Simulation summary

C13H9ClN2O4 (P-1) by r²SCAN+rVV10 → electrons per atom (filled shells, N 2p) 3.5, band centre from the valence band top (filled shells, N 2p) -6.73 eV, electrons per atom (filled shells, Cl 3p) 5.0, band centre from the valence band top (filled shells, Cl 3p) -3.24 eV
NiPt4Au intermetallic (P4/mmm) by DFT (r2SCAN) → states at the Fermi level per eV per atom of its element (Ni 3d) 0.68, states at the Fermi level per eV per atom of its element (Pt 5d) 0.65, states at the Fermi level per eV per atom of its element (Au 5d) 0.18
Sn2La6SbSe3 (C2/m) by r²SCAN+rVV10 → states at the Fermi level 0.25 per eV per atom
CsYMnCl6 (cesium yttrium manganese chloride) (P312) by r²SCAN+U+rVV10 → band centre from the valence band top (filled shells, Cl 3p) -2.00 eV
Bi3SbSe6 (P21/m) by r²SCAN+rVV10 → mean Bader basin volume (Bi) 24.4 Å³, mean Bader basin volume (Sb) 24.7 Å³, mean Bader basin volume (Se) 32.4 Å³
ScFe3Ge2 (scandium iron germanide) (P6/mmm) by DFT (r2SCAN) → colour CIELAB (L*) 77, colour CIELAB (a*) 2, colour CIELAB (b*) 2, colour CIELAB (C*) 3
Sc(OH)I2·5H2O (P-1) by r²SCAN+rVV10 → energy above hull 0.0 meV/atom, cohesive energy 3.78 eV/atom, density 2.62 g/cm³, formation energy with spin-orbit coupling -1.285 eV/atom
Sr8Co4Fe4O23 (strontium cobalt iron oxide) (Imm2) by r²SCAN+U → mean Bader basin volume (Sr) 15.1 Å³, mean Bader basin volume (Co) 7.7 Å³, mean Bader basin volume (Fe) 6.9 Å³, mean Bader basin volume (O) 12.0 Å³